Simulation summary

Q: What does DFT (PBEsol) give for RuFe3P4 in C2, #5?
A: The DOS within ~0.4 eV of EF is 0.617 states/eV per atom, the shear modulus (VRH average) is 71.57 GPa, the Hill-averaged Young's modulus is 193.7 GPa, the maximum phonon frequency at Γ (simulation cell) is 464.1 cm-1, the mixing enthalpy with respect to Immm RuP and Immm FeP is 29.77 meV per atom and the Poisson's ratio from the Hill-averaged bulk and shear moduli is 0.353.